DFT results

Q: What does r2SCAN give for Cu2AgPSe3S (Pmn2_1)?
A: The cell volume per atom is 20.9 Å³ per atom.

Task: estimate the r2SCAN result for manganese copper arsenide (MnCuAs2) (P-3m1).
Answer: density 6.86 g/cc, signed distance to the hull of all other phases (positive above) 38 meV per atom, cohesive energy of the solid 3.40 eV atom⁻¹ and density of states at the Fermi level 0.35 per eV per atom